Crystal & Symmetry & System & measured & Theory & Remark & Result \\
\hline
rutile TiO2 with 2 Al for Ti and 1 O vacancy in 8 formula units & - & lowest arrangement found, (101) film strained 50% of the way to the lattice of SnO2, space group P1, the ideal rutile cell's axes & - & r2SCAN+rVV10 & not checked against measurements & unit cell parameter a 4.618 Å; b-axis lattice constant 4.641 Å; length of lattice vector c 2.937 Å; unit-cell volume per formula unit (V/Z) 31.44 Å^3; largest departure of a unit-cell angle from 90° 1.9 degrees \\
La-substituted AlN in the layered hexagonal phase, kept flat, with La at 8.33% cation-site occupancy & - & clamped to the wurtzite phase's (0001) plane at 0% biaxial strain, one quasi-random Al44La4N48 cell & - & LDA & not checked against measurements & a lattice parameter 3.162 Å; unit-cell dimension along the c axis 4.633 Å \\
halite-type Al0.83Sc0.17N with yttrium replacing 8.33% of the host cations & - & stress-free, one quasi-random Al36Sc8Y4N48 cell & - & LDA & not checked against measurements & a lattice parameter 4.184 Å \\
polar orthorhombic (space group No. 29) Hf0.5Zr0.5O2 with Ca on 3.12% of cation sites, compensating V_O on 1.56% and uncompensated V_O on 3.12% of O sites & - & stress-free, one quasi-random Zr16Hf15CaO61 cell & - & r2SCAN+rVV10 & not checked against measurements & a lattice parameter 5.229 Å; b lattice parameter 5.044 Å; unit-cell dimension along the c axis 5.077 Å \\
rutile TiO2 with 1 Ti replaced by Bi and 1 interstitial hydrogen in a supercell of 8 formula units & - & lowest arrangement found, stress-free, space group P1, the ideal rutile cell's axes a ≤ b & - & PBEsol & not checked against measurements & unit cell parameter a 4.718 Å; b-axis lattice constant 4.856 Å; length of lattice vector c 3.023 Å; unit-cell volume per formula unit (V/Z) 34.50 Å^3; largest departure of a unit-cell angle from 90° 4.9 degrees \\
polar orthorhombic (Pca21) Hf0.5Zr0.5O2 with Ge on 3.12% of the cation sites and uncompensated vacancies on 3.12% of the O sites & - & stress-free, one quasi-random Zr16Hf15GeO62 cell & - & r2SCAN+rVV10 & not checked against measurements & a lattice parameter 5.259 Å; b lattice parameter 5.034 Å; unit-cell dimension along the c axis 5.074 Å \\
180° domain boundary on (21-30) in wurtzite Zn0.583Mg0.417O & - & an IDB* with a kink every 2½ cells, whose step moves those kinks, one random arrangement of 216 sites & - & r2SCAN+rVV10 & - & single-domain lattice constant a 3.243 Å; c_single-domain 5.145 Å \\
wurtzite AlN:Si with 6.25% cation-site substitution and 2.08% of cation sites vacant for charge compensation & - & (0001) film at -3% biaxial strain, one quasi-random Al44Si3N48 cell & - & LDA & not checked against measurements & a lattice parameter 2.988 Å; unit-cell dimension along the c axis 5.021 Å \\
polar orthorhombic (Pca21) Hf0.5Zr0.5O2 with Al on 12.5% of the cation sites and W on 6.25% of the cation sites & - & stress-free, one quasi-random Hf13Zr13Al4W2O64 cell & - & PBEsol & not checked against measurements & a lattice parameter 5.260 Å; b lattice parameter 4.982 Å; unit-cell dimension along the c axis 5.024 Å \\
Ba-doped Sr3Ti2O7 (Ruddlesden-Popper phase, 4 Sr replaced per 2 formula units) & - & lowest arrangement found, stress-free, space group Fmm2, the ideal Ruddlesden-Popper cell's axes a ≤ b & - & r2SCAN+rVV10 & not checked against measurements & unit cell parameter a 3.959 Å; b-axis lattice constant 3.959 Å; length of lattice vector c 21.071 Å; unit-cell volume per formula unit (V/Z) 165.13 Å^3; mean angle subtended at a shared anion by adjacent octahedral cations 176.1 degrees; largest departure of a unit-cell angle from 90° 0.1 degrees \\
layered hexagonal (held flat) GaN with Lu on 8.33% of the cation sites & - & clamped to the wurtzite phase's (0001) plane at +2% biaxial strain, one quasi-random Ga44Lu4N48 cell & - & PBEsol & not checked against measurements & a lattice parameter 3.290 Å; unit-cell dimension along the c axis 4.867 Å \\
wurtzite Al0.75Sc0.25N co-doped with Ca (4.17% of cation sites) and Zr (4.17% of cation sites) & - & stress-free, one quasi-random Al32Sc12Zr2Ca2N48 cell & - & LDA & not checked against measurements & a lattice parameter 3.255 Å; unit-cell dimension along the c axis 4.956 Å \\
molybdenum disulfide & #194 & 2H polytype & - & rev-vdW-DF2 & - & unit-cell parameter a 3.169 Å; length of lattice vector c 12.362 Å \\
wurtzite AlN with Zn on 8.33% of the cation sites and Zr on 8.33% of the cation sites & - & (0001) film at 0% biaxial strain, one quasi-random Al40Zn4Zr4N48 cell & - & r²SCAN & not checked against measurements & a lattice parameter 3.169 Å; unit-cell dimension along the c axis 5.020 Å \\
sphalerite-type GaN with Gd occupying 8.33% of the cation sublattice & - & stress-free, one quasi-random Ga44Gd4N48 cell & - & r2SCAN+rVV10 & not checked against measurements & a lattice parameter 4.556 Å \\
perovskite phase of RbTaO3 & - & stress-free, space group Amm2, pseudocubic axes a ≤ b ≤ c & - & r2SCAN+rVV10 & one mode may be slightly unstable & unit cell parameter a 4.018 Å; b-axis lattice constant 4.035 Å; length of lattice vector c 4.040 Å; unit-cell volume per formula unit (V/Z) 65.50 Å^3 \\
(001) SrTiO3/BaTiO3 perovskite SL & - & 1 and 3 cation planes in turn, stress-free, space group Cm, pseudocubic axes a ≤ b & - & PBEsol & not checked against measurements & unit cell parameter a 3.964 Å; b-axis lattice constant 3.964 Å; length of lattice vector c 3.968 Å; unit-cell volume per formula unit (V/Z) 62.36 Å^3; mean angle subtended at a shared anion by adjacent octahedral cations 173.0 degrees; largest departure of a unit-cell angle from 90° 0.1 degrees \\
perovskite NdAlO3 & - & stress-free, space group R-3c, pseudocubic axes a ≤ b ≤ c & - & LDA & this method missed its lab check; functionals give different space groups & unit cell parameter a 3.717 Å; b-axis lattice constant 3.717 Å; length of lattice vector c 3.717 Å; unit-cell volume per formula unit (V/Z) 51.36 Å^3 \\
(Zn, Ta) co-doped layered hexagonal GaN with 4.17% Zn and 2.08% Ta on the cation sites, layers held flat & - & stress-free, one quasi-random Ga45Zn2TaN48 cell & - & r²SCAN & not checked against measurements & a lattice parameter 3.309 Å; unit-cell dimension along the c axis 4.759 Å \\
wurtzite GaN co-doped with Li (4.17% of cation sites) and Hf (8.33% of cation sites) & - & stress-free, one quasi-random Ga42Hf4Li2N48 cell & - & r2SCAN+rVV10 & not checked against measurements & a lattice parameter 3.212 Å; unit-cell dimension along the c axis 5.195 Å \\
wurtzite GaN co-doped with Sr (25% of cation sites) and Zr (25% of cation sites) & - & stress-free, one quasi-random Ga24Sr12Zr12N48 cell & - & r2SCAN+rVV10 & not checked against measurements & a lattice parameter 3.504 Å; unit-cell dimension along the c axis 5.367 Å \\
zinc blende AlN with Zn on 8.33% of the cation sites and Hf on 8.33% of the cation sites & - & stress-free, one quasi-random Al40Zn4Hf4N48 cell & - & LDA & not checked against measurements & a lattice parameter 4.402 Å \\
polar orthorhombic (Pca21) HfO2 with Si on 6.25% of the cation sites & - & (111) film at +2% biaxial strain, one quasi-random Hf30Si2O64 cell & - & r2SCAN+rVV10 & not checked against measurements; the polar phase is strongly distorted & a lattice parameter 5.316 Å; b lattice parameter 5.035 Å; unit-cell dimension along the c axis 5.029 Å \\
cubic (zinc blende) GaN with 6.25 cation% substitutional Be and compensating N vacancies (2.08% of N sites) & - & stress-free, one quasi-random Ga45Be3N47 cell & - & LDA & not checked against measurements & a lattice parameter 4.438 Å \\
wurtzite Al0.67Sc0.33N alloyed with Y at 8.33% of the cation sites & - & (0001) film at -1% biaxial strain, one quasi-random Al28Sc16Y4N48 cell & - & r²SCAN & not checked against measurements & a lattice parameter 3.295 Å; unit-cell dimension along the c axis 5.106 Å \\
N-doped Pca2₁ ZrO2 with N substituting on 3.12% of the anion sublattice and compensating O vacancies on 1.56% of O sites & - & (001) film at +2% biaxial strain, Zr32O61N2 cell & - & r2SCAN+rVV10 & not checked against measurements & a lattice parameter 5.372 Å; b lattice parameter 5.166 Å; unit-cell dimension along the c axis 5.043 Å \\
NiSc & #221 & - & a = 3.171 Å (CsCl type) & r²SCAN & - & unit-cell parameter a 3.147 Å \\
anatase TiO2 with 1 Si for Ti in 8 formula units & - & (001) film at 0% biaxial strain, space group P-42m, the ideal anatase cell's axes a ≤ b & - & PBEsol & not checked against measurements & unit cell parameter a 3.728 Å; b-axis lattice constant 3.728 Å; length of lattice vector c 9.486 Å; unit-cell volume per formula unit (V/Z) 32.97 Å^3 \\
CdBa & #221 & - & a = 4.207 Å (CsCl type) & r²SCAN & - & unit-cell parameter a 4.238 Å \\
wurtzite Al0.83Sc0.17N alloyed with Ga at 16.7% of the cation sites & - & stress-free, one quasi-random Al32Sc8Ga8N48 cell & - & r²SCAN & - & a lattice parameter 3.193 Å; unit-cell dimension along the c axis 5.058 Å \\
polar orthorhombic (Pca21) Hf0.5Zr0.5O2 with Ga on 6.25% of the cation sites and F on 3.12% of the anion sites & - & stress-free, one quasi-random Hf15Zr15Ga2O62F2 cell & - & r2SCAN+rVV10 & not checked against measurements & a lattice parameter 5.262 Å; b lattice parameter 5.028 Å; unit-cell dimension along the c axis 5.056 Å \\
wurtzite GaN alloyed with B at 8.33% of the cation sites & - & (0001) film at -2% biaxial strain, one quasi-random Ga44B4N48 cell & - & r²SCAN & not checked against measurements & a lattice parameter 3.069 Å; unit-cell dimension along the c axis 5.154 Å \\